tetragonal (P42/nmc) HfO2 with Sm on 6.25% of the cation sites and compensating vacancies on 1.56% of the O sites, stress-free, one quasi-random Hf30Sm2O63 cell
functional: r2SCAN+rVV10
remark: the tetragonal cell is distorted, and is tetragonal only on average
Sm effective coordination number: 7.8
mean bond length around Sm: 2.371 Å
Hf effective coordination number: 6.7
mean bond length around Hf: 2.139 Å
O effective coordination number: 3.4
mean bond length around O: 2.150 Å